tetragonal Au₄BaPt₂ (space group I4/mmm) by r2SCAN => DOS at E_F 0.40 per eV per atom
ScMgPd14 (space group P4/mmm) by r2SCAN => DOS at E_F 1.05 per eV per atom